DFT-r2SCAN gives the (100) facet of lithium hexafluoroplatinate(IV) (Li<sub>2</sub>PtF<sub>6</sub>) [#136] (t<sub>film</sub> = 9.3 Å) an electron affinity of 7.93 eV.
DFT-HSE06 predicts that the (11-20) facet of K1 Li2 Lu1 Sb2 [#164] (t<sub>film</sub> = 6.9 Å) has a computed band gap of 1.53 eV.
DFT-HSE06 predicts that a neutral Ta vacancy (site 2 of 2) in Ta2WMoN4 [P2/m] (32-atom cell) has a density of states within about 0.4 eV of the Fermi level of 0.277 states/eV per atom.
DFT-r2SCAN gives a two-dimensional structure of Cu2 Sb2 Se5 [#12] (2-layer) a work function of 5.59 eV.
DFT-PBEsol predicts that Pb2CN2BrCl [Cm] has a volume of 21.8 Å³/atom.
DFT-r2SCAN predicts that the (010) surface of Zr2TiN2 [C2/m] (4.6 Å film) has a computed band gap of 0.00 eV.
DFT-r2SCAN gives As substituting for Te (site 3 of 3) in HfSnS2Te2 [Cm] (1 in 12) (remark: doubtful: the average over energy may be far from the value at the Fermi level itself, and can even change the other way) a density of states within about 0.4 eV of the Fermi level of 0.264 states/eV per atom.
SOGGA gives a neutral Pd vacancy (10-fold site) in a sheet of Pd5SnTe2 (32-atom cell) (remark: doubtful) a work function of 4.46 eV.